{"formula": "wurtzite GaN", "sg": "P63mc", "case": "Fe on Ga's site next to In on Ga's site, charge 0, spin 5/2, about Cs symmetry, nucleus: Ga with 4 N at 1.93 to 1.96 Å, 3.22 Å from the atom with the most spin, mean of 2 alike", "xc": "DD-PBE0 on HSE06 geometries", "remark": "the isotropic part lacks core polarization", "A_iso(⁶⁹Ga) [MHz]": 5.86, "b(⁶⁹Ga) (axial hf term, A∥ = a + 2b) [MHz]": 1.23}
{"formula": "beta-Ga2O3", "case": "defect pair of an In-on-Ga substitution and a Mg-on-Ga substitution, charge +1, spin 1, on the Ga site with 6 O at a mean 2.00 Å and the Ga site with 6 O at a mean 2.00 Å, about C1 symmetry, nucleus: Ga with 4 O at 1.81 to 1.91 Å, 3.65 Å from the atom with the most spin", "xc": "r2SCAN on HSE06 geometries", "remark": "the isotropic part lacks core polarization; in a test radical the isotropic part was over 25% off the all-electron value", "A_iso(⁶⁹Ga) [MHz]": -41.1, "b(⁶⁹Ga) (axial hf term, A∥ = a + 2b) [MHz]": 1.01}
{"formula": "zinc-blende GaAs", "sg": "F-43m", "case": "Cr-on-Ga substitution, charge -1, spin 2, about Cs symmetry, nucleus: Ga with 4 As at 2.44 to 2.47 Å, 3.99 Å from the atom with the most spin, mean of 4 alike", "xc": "r2SCAN on HSE06 geometries", "remark": "the isotropic part lacks core polarization; in a test radical the isotropic part was over 25% off the all-electron value", "A_iso(⁶⁹Ga) [MHz]": 29.5, "b(⁶⁹Ga) (axial hf term, A∥ = a + 2b) [MHz]": 0.57}